## N₂O₂TiY₂ (R3m)
DFT (r2SCAN) results
shear modulus: 85 GPa
elastic modulus (E): 220 GPa

## Zr8TaN9 (I4/mmm)
the RPA on the volume (on r²SCAN's orbitals) results
volume in the random-phase approximation: 11.76 Å^3/atom

## Cr₃SiV₂ (P3m1)
DFT (r2SCAN) results
V/N: 12.7 Å^3/atom

## FeNi₂O₆Sb (Pna2₁)
r²SCAN+U results
V/N: 11.0 Å^3/atom